Computed values

crystal & case & functional & remark & energy of the reaction end point, taking the isolated charge-neutral passivated site plus H2(g) as zero [eV] \\
\hline
Ge DB backed by three Ge atoms near the Ge(001)/Al2O3 interface & 0.7 Å into the Ge from interface 1, the upper (001) face of Ge against Al2O3, total charge 0, reaction: Ge-H + H′2 → Ge-H′ + HH′ & HSE06 & one path at one site in one model; an end point may not be fully relaxed; not checked against measurements & 0.17 \\